DFT results

| compound | symmetry | system | functional | remark | result |
|---|---|---|---|---|---|
| sulvanite-type Cu$_3$TaS$_4$ | - | Mg atom occupying a Cu lattice site (MgCu), in the growth that favours it most | r²SCAN with HSE06 band edges | further charges may be stable | energy of formation for net charge +1 with the electron chemical potential at the VBM 0.22 eV; energy of formation for net charge -1 with the electron chemical potential at the VBM 5.61 eV |
| (110) Rh$_8$Zn$_5$B$_4$ surface | Cmmm, No. 65 | terminated by B over Rh | r²SCAN | - | work function 5.06 eV |
| (10-11) Ca$_3$Au$_4$ surface | R-3, No. 148 | terminated by a half layer of Au over Ca, Au and Au | r²SCAN | - | direction-averaged surface stress (tensile positive) 1.4 N/m |
| HfS$_3$ | Cmcm, No. 63 | Hf vacancy (VHf) | r²SCAN+rVV10 with HSE06 band edges | further charges may be stable | no-phonon line energy for hole trapping by the defect in charge state 0 1.05 eV; structural relaxation energy after a defect of charge 0 captures a hole 0.60 eV; mean energy of the phonons coupled to hole capture by a centre of charge 0 7 meV; lower bound to the Huang-Rhys S factor for hole capture at a centre in charge state 0 81.2; classical barrier ΔE$_b$ for non-radiative hole capture in the 0 charge state 0.09 eV; vertical emission energy for radiative hole capture by the 0 state 0.45 eV |